β-ZrF4(100) with one added ZrF4 unit, reaction Zr(PMe3)* + 4 F* → ZrF4(PMe3)(g) at the added Zr atom (originally bonded to 6 F), 1.54 nm² cell | ωB97M-V//r2SCAN+rVV10 (remark: not checked against measurements; a state may be metastable) | desorption energy (E_des) of the etch product: 2.58 eV
β-ZrF4(100) plus one ZrF4 formula unit, reaction Zr(hfac)4* → Zr(hfac)4(g) at the added Zr atom (originally bonded to 6 F), 1.54 nm² cell | RPBE//r2SCAN+rVV10 (remark: not checked against measurements; a state may be metastable; crowded by its periodic images) | desorption energy (E_des) of the etch product: -2.95 eV
fluorinated α-Al2O3(0001) with 10.2 F/nm², reaction Al(CO)* + 3 F* → Al vacancy + AlF3(CO)(g) at a top Al atom (originally bonded to 3 F and 3 O), in a rebuilt form of the surface, 1.37 nm² cell | HSE06-D3(BJ)//r2SCAN+rVV10 (remark: not checked against measurements; the starting site has a lower form; the surface has many rebuilt forms, and lower ones may exist) | desorption energy (E_des) of the etch product: 4.70 eV
ScF3(100) at its fivefold site, reaction Sc(PMe3)* + 3 F* → Sc vacancy + ScF3(PMe3)(g) at a top Sc atom (originally bonded to 5 F), 1.62 nm² cell | ωB97M-V//r2SCAN+rVV10 (remark: not checked against measurements; the vacancy's form may be peculiar to r2SCAN+rVV10) | desorption energy (E_des) of the etch product: 5.83 eV
fluorinated m-HfO2(-111) with 18.3 F/nm², reaction HfH2* + 2 F* → Hf vacancy + HfH2F2(g) at a top Hf atom (originally bonded to already come out onto the surface, 6.3 Å from its site, and has 6 F), in a rebuilt form of the surface, 1.31 nm² cell | RPBE//r2SCAN+rVV10 (remark: not checked against measurements; the surface has many rebuilt forms, and lower ones may exist; the surface is metastable, as it has a lower form) | desorption energy (E_des) of the etch product: 0.84 eV
Cu(111) surface with an adatom, reaction CuCl(py)* → CuCl(py)(g) (py = pyridine) at the added Cu atom (originally bonded to 3 Cu), 1.37 nm² cell | rev-vdW-DF2//r2SCAN+rVV10 (remark: not checked against measurements) | desorption energy (E_des) of the etch product: 1.62 eV
InF3(01-12), reaction InI3* → In vacancy + InI3(g) at a top In atom (originally bonded to 6 F), 1.17 nm² cell | rev-vdW-DF2//r2SCAN+rVV10 (remark: not checked against measurements; a state may be metastable) | desorption energy (E_des) of the etch product: 2.16 eV
adsorbate-free In2O3(111) (bixbyite), reaction InCl3(N2H4)2* + 3 H* (on O) → In vacancy holding 3 H + InCl3(N2H4)2(g) at a top In atom (originally bonded to 5 O), 1.78 nm² cell | RPBE//r2SCAN+rVV10 (remark: not checked against measurements; a state may be metastable) | desorption energy (E_des) of the etch product: 1.17 eV
GaF3(01-12) at its fivefold site, reaction Ga(CH3)3* → Ga vacancy + Ga(CH3)3(g) at a top Ga atom (originally bonded to 5 F), 2.01 nm² cell | RPBE//r2SCAN+rVV10 (remark: not checked against measurements; a state may be metastable) | desorption energy (E_des) of the etch product: 0.46 eV
β-Ga2O3(010) slab with a fluorinated surface holding 11.6 F per nm², reaction Ga(acnac)* + 2 F* → Ga vacancy + GaF2(acnac)(g) (acnac = 4-iminopent-2-en-2-olate) at a top Ga atom (originally bonded to 3 F and 2 O), 1.37 nm² cell | r2SCAN+rVV10 (remark: not checked against measurements; the surface is metastable, as it has a lower form) | desorption energy (E_des) of the etch product: 5.16 eV
(01-12) surface of α-AlF3 at its pentacoordinate site, reaction Al(acac)* + 2 F* → Al vacancy + AlF2(acac)(g) at a top Al atom (originally bonded to 5 F), 1.92 nm² cell | ωB97M-V//r2SCAN+rVV10 (remark: not checked against measurements) | desorption energy (E_des) of the etch product: 5.57 eV
Co(0001) surface with an adatom, reaction Co(CO)3* → Co(CO)3(g) at the added Co atom (originally bonded to 3 Co), 1.31 nm² cell | r2SCAN+rVV10 (remark: not checked against measurements; a state may be metastable) | desorption energy (E_des) of the etch product: 3.78 eV